{"formula": "Ti on Si's site with added H near the interface of nitrided SiO2 on the polar faces of 4H-SiC", "case": "3.1 Å deep on the 4H-SiC side of interface 1, nitrided SiO2/Si-face 4H-SiC(0001)", "xc": "r2SCAN", "remark": "one site in one model; one charge is only metastable; its depth differs with its charge; not checked against measurements", "transition level above valence band of 4H-SiC (-1/-2) [eV]": 2.81}